Computed values

interstitial fluorine in amorphous indium gallium oxide (In:Ga = 1:2), site of a twofold-coordinated fluoride anion at charge -1, F–Ga and F–In distances of 1.94 and 2.28 Å respectively, Fermi energy at the conduction band edge, with respect to ½F2 by HSE06 (remark: a learned potential made the glass; not checked against measurements; one site in one model; includes a lasting rearrangement of the glass) -> E_f (q = -1) -3.63 eV
interstitial O2 in amorphous In-Zn-O (In:Zn = 2:1), at a site beside a void where it rests at charge 0 as a triplet O2 molecule, with O bonded to Zn at 2.20 Å, and O bonded to Zn at 2.22 Å, Fermi level at the conduction band minimum, against O2 gas by HISS (remark: a learned potential made the glass; not checked against measurements, and a related check on crystals missed; without dispersion; one site in one model; includes a lasting rearrangement of the glass) -> E_f (q = -1) 0.06 eV
atomic Co adsorbed on Co/Si-terminated CoSi(100) precovered with 9.4 SiCl per nm², 1.17 nm² cell by RPBE//rev-vdW-DF2 (remark: the same calculation in rev-vdW-DF2 missed its lab check on clean surfaces) -> ΔE_f (reference: Co(s)) -0.46 eV, coverage-induced change in adsorption energy from the clean surface (positive if weaker) -1.42 eV
O at an interstitial site in amorphous In-Ga-Zn oxide (In:Ga:Zn = 3:1:1 at. ratio), at a site where it rests at charge 0 as a peroxide ion, with O bonded to Zn at 1.97 Å, Ga at 2.04 Å, and O bonded to In at 2.09 Å, In at 2.19 Å, Fermi level at the conduction band minimum, against ½O2 by HSE06 (remark: a learned potential made the glass; not checked against measurements, and a related check on crystals missed; one site in one model) -> E_f (q = 0) 0.61 eV, E_f (q = -2) -0.12 eV
CHC adsorbed on Al-terminated θ-CuAl2(001) by r2SCAN+rVV10//rev-vdW-DF2 (remark: the same calculation in rev-vdW-DF2 missed its lab check; the surface itself rearranges) -> formation energy w.r.t. CH4(g) + H2(g) 3.63 eV
adsorbed SiCl2F on the Si-terminated (011) facet of PtSi (axes chosen so that b < a < c) by RPBE//rev-vdW-DF2 (remark: the same calculation in rev-vdW-DF2 missed its lab check) -> formation energy referenced to gas-phase HF, SiH4, HCl and H2 -3.01 eV
Mo(PF3)4 adsorbed on Mo/Si-terminated tetragonal MoSi2(110) by r2SCAN+rVV10//rev-vdW-DF2 (remark: the same calculation in rev-vdW-DF2 missed its lab check) -> energy of formation from Mo(s), HF(g), PH3(g) and H2(g) -10.53 eV
interstitial O2 in amorphous In-Ga-O (In:Ga = 1:5), site: beside a void, form at q = 0: triplet O2, metal bonds: none on either O, E_C − E_F = 0 eV, reference: O2(g) by DD-PBE0 (remark: a learned potential made the glass; not checked against measurements, and a related check on crystals missed; without dispersion; one site in one model; includes a lasting rearrangement of the glass) -> E_f (q = -2) -1.90 eV
SiI2OCH(CH2N(CH3)2)(CH3)* on Ni-terminated δ-Ni2Si(100) (b < a < c setting) by optB88-vdW//rev-vdW-DF2 (remark: the same calculation in rev-vdW-DF2 missed its lab check) -> formation energy (against CH4(g), NH3(g), H2O(g), SiH4(g), HI(g) and H2(g)) -1.39 eV
interstitial molecular N2 in amorphous InGaZnO4 quenched at 3 K/ps, cavity-adjacent position occupied in the 0 charge state by molecular N2, both N atoms uncoordinated by metal, ε_F at the CBM, chemical potential taken from N2 gas by HSE06 (remark: a learned potential made the glass; not checked against measurements; without dispersion; one site in one model) -> E_f (q = 0) 1.55 eV
SiN adspecies on the Si termination of Mo3Si(110) by RPBE//rev-vdW-DF2 (remark: the same calculation in rev-vdW-DF2 missed its lab check) -> formation energy E_f with respect to gaseous NH3, SiH4 and H2 0.25 eV
cyclo[CH(SiH2)CHCHCHCH] adsorbed on Co/Si-terminated CoSi2(110) by rev-vdW-DF2 (remark: this method missed its lab check) -> formation energy E_f with respect to gaseous SiH4, CH4 and H2 4.16 eV